At the r²SCAN+rVV10//rev-vdW-DF2 level, dissociation of adsorbed H2 into 2 adsorbed H atoms on Ru(10-11) (remark: the same calculation in rev-vdW-DF2 missed its lab check; it probably has a faster way to split) shows an activation energy (Ea) relative to the adsorbed reactant state of 0.02 eV and an ETS − E(gas-phase reactant) of -0.67 eV.
According to LAK on r²SCAN geometries, a Zn atom (bonded to 4 O; 2.46 Å from the defect) at interstitial H (charge -1; as a hydroxyl; nearest metals Ga at 2.4 Å, Zn at 2.5 Å, In at 2.5 Å, Zn at 3.0 Å and In at 3.0 Å) in amorphous InGaZnO4 with a low mass density of 4.75 g cm⁻³ (remark: such values missed their lab check; a learned potential made the glass; it may ionize in a larger cell; metals trap two of the electrons, and in HSE06 such forms are almost never as stable as charge +1) has a QCC C_Q for Zn-67 of 21.4 MHz.